DFT results

| Crystal | Symmetry | System | Functional | Work function [eV] |
|---|---|---|---|---|
| Fe2Sn13 | P-1 | (100) surface, 13.6-Å-thick slab | DFT-LDA | 4.40 |
| L12 Pt3Sn | - | (111) surface, 6.9-Å-thick slab | r²SCAN+SOC | 5.07 |